Compound & Symmetry & System & Functional & Remark & Result \\
\hline
TaGe₂ (tantalum germanide) & I4/mmm & - & PBEsol & - & density of states within about 0.2 eV of the Fermi energy 0.273 states/eV per atom; mean Fermi velocity ⟨vF⟩ 7.879 10⁵ m/s; G_Hill 132.8 GPa; E_Hill 313.6 GPa; energy per atom referenced to the P6222 structure 43.74 meV/atom; νH 0.181 \\
GaAlSb₂ (gallium aluminum antimonide) & P6₃mc & - & LDA & - & density of states within about 0.2 eV of the Fermi energy 0.317 states/eV per atom \\
Ta₄SnC₂Se & P-6m2 & +1.5% uniaxial strain along [1-100] & PBEsol & - & density of states within about 0.2 eV of the Fermi energy 0.376 states/eV per atom; uniaxial stress (+ tensile, − compressive) 3.013 GPa \\
intermetallic Mo₄Au & Fmmm & - & OFR2 & - & density of states within about 0.2 eV of the Fermi energy 0.635 states/eV per atom \\
intermetallic CoIn & Pm-3m & - & HSE06 & - & density of states within about 0.2 eV of the Fermi energy 0.480 states/eV per atom; spin polarization near the Fermi level -43.17 %; largest single-site spin moment (m_max) 1.918 μB \\
Co2Si & Fm-3m & - & r2SCAN+SOC & - & density of states within about 0.2 eV of the Fermi energy 1.255 states/eV per atom; largest single-site spin moment (m_max) 0.499 μB; maximum absolute site-resolved orbital moment m_orb 0.036 μB \\
intermetallic Rh₂CoAl₂ & I4/mmm & - & r²SCAN & - & density of states within about 0.2 eV of the Fermi energy 0.426 states/eV per atom; spin polarization near the Fermi level -35.38 %; largest single-site spin moment (m_max) 2.191 μB \\
intermetallic LaLi₃Al₂ & P6/mmm & +1% uniaxial strain along [11-20], other dimensions held & sX-LDA & doubtful: the cells may differ in a second way, such as a distortion that only some of them made, so their differences needn't come from the stated change & density of states within about 0.2 eV of the Fermi energy 0.647 states/eV per atom \\